With HSE06 on r²SCAN geometries, we obtain for an In atom (neighbours O at 2.07, 2.18, 2.18, 2.20 and 2.32 Å; H at 2.00 Å; nearest metal In at 3.06 Å; 2.0 Å from the defect) at an O vacancy holding one H (charge 0; as H on metal; the missing O was bonded to 3 In; nearest metals In at 1.8 Å, In at 2.3 Å, In at 2.3 Å, Zn at 3.1 Å and In at 3.5 Å) in indium zinc oxide (amorphous, 2 In per 1 Zn) (remark: not checked against measurements; a learned potential made the glass; it may ionize in a larger cell; this method's Ga and In couplings were 30 to 70% too small in two measured radicals; the isotropic part lacks core polarization; this form is never the stable one in HSE06) a ¹¹⁵In hyperfine tensor average (Axx + Ayy + Azz)/3 of 332 MHz, a weakest principal hyperfine coupling to the indium-115 nucleus of 308 MHz, a second-strongest principal hyperfine coupling to the indium-115 nucleus of 311 MHz and a principal hyperfine parameter Aii of ¹¹⁵In (largest in magnitude) of 376 MHz.
With r²SCAN, we obtain for an In atom (neighbours O at 2.11, 2.13, 2.14, 2.18 and 2.23 Å; nearest metal Ga at 2.95 Å; 4.95 Å from the defect) at an O vacancy with one H 2.3 Å away (charge 0; as H on metal; the missing O was bonded to 2 Ga and 1 Zn; the metals nearest to the vacant site are Ga at 1.6 Å, Zn at 2.6 Å, Ga at 2.9 Å, Zn at 3.4 Å and Ga at 3.4 Å) in amorphous oxide with a metal composition of In:Ga:Zn = 2:3:1 (remark: not checked against measurements; a learned potential made the glass; this method's Ga and In couplings were 30 to 70% too small in two measured radicals; the isotropic part lacks core polarization; this form is never the stable one in HSE06) a ¹¹⁵In hyperfine tensor average (Axx + Ayy + Azz)/3 of 296 MHz, a weakest principal hyperfine coupling to the indium-115 nucleus of 291 MHz, a second-strongest principal hyperfine coupling to the indium-115 nucleus of 292 MHz and a principal hyperfine parameter Aii of ¹¹⁵In (largest in magnitude) of 306 MHz.
Calculations on an In atom (neighbours O at 2.09, 2.12, 2.13, 2.26, 2.35 and 2.62 Å; nearest metal Ga at 3.10 Å; 5.3 Å from the defect) at an O vacancy (charge +1; the missing O was bonded to 1 In and 2 Ga; nearest metals Ga at 2.0 Å, In at 2.0 Å, Ga at 2.5 Å, Ga at 3.0 Å and Ga at 3.4 Å) in amorphous In-Ga oxide (In:Ga = 1:2) with HSE06 on r²SCAN geometries (remark: not checked against measurements; a learned potential made the glass; this method's Ga and In couplings were 30 to 70% too small in two measured radicals; the isotropic part lacks core polarization; this form is never the stable one in HSE06) yield a ¹¹⁵In hyperfine tensor average (Axx + Ayy + Azz)/3 of 82.4 MHz, a weakest principal hyperfine coupling to the indium-115 nucleus of 81.1 MHz, a second-strongest principal hyperfine coupling to the indium-115 nucleus of 81.2 MHz and a principal hyperfine parameter Aii of ¹¹⁵In (largest in magnitude) of 84.7 MHz.
With r²SCAN, we obtain for an In atom (neighbours O at 2.10, 2.15, 2.18, 2.18, 2.21 and 2.42 Å; nearest metal Ga at 2.98 Å; 3.75 Å from the defect) at an O vacancy holding one H (charge 0; as H on metal; the missing O was bonded to 3 Ga; nearest metals Ga at 2.1 Å, Ga at 2.3 Å, Ga at 2.5 Å, Ga at 3.2 Å and In at 3.4 Å) in indium gallium oxide (amorphous, 1 In per 5 Ga) (remark: not checked against measurements; a learned potential made the glass; this method's Ga and In couplings were 30 to 70% too small in two measured radicals; the isotropic part lacks core polarization; this form is never the stable one in HSE06) a ¹¹⁵In hyperfine tensor average (Axx + Ayy + Azz)/3 of 75.1 MHz, a weakest principal hyperfine coupling to the indium-115 nucleus of 74.2 MHz, a second-strongest principal hyperfine coupling to the indium-115 nucleus of 74.7 MHz and a principal hyperfine parameter Aii of ¹¹⁵In (largest in magnitude) of 76.4 MHz.
Calculations on an In atom (neighbours O at 2.14, 2.16, 2.25 and 2.27 Å; nearest metal Ga at 3.06 Å; 2.02 Å from the defect) with the most spin in its sphere at an O vacancy with one H 3.7 Å away (charge 0; as H on metal; the missing O was bonded to 2 In and 1 Ga; the metals nearest to the vacant site are In at 2.0 Å, Zn at 2.2 Å, Zn at 2.6 Å, Zn at 2.7 Å and Ga at 2.9 Å) in melt-quenched amorphous InGaZnO4 (quench rate 270 K/ps) with LAK on r²SCAN geometries (remark: not checked against measurements; a learned potential made the glass; it may ionize in a larger cell; the isotropic part lacks core polarization) yield a ¹¹⁵In hyperfine tensor average (Axx + Ayy + Azz)/3 of 6178 MHz, a weakest principal hyperfine coupling to the indium-115 nucleus of 6102 MHz, a second-strongest principal hyperfine coupling to the indium-115 nucleus of 6108 MHz and a principal hyperfine parameter Aii of ¹¹⁵In (largest in magnitude) of 6324 MHz.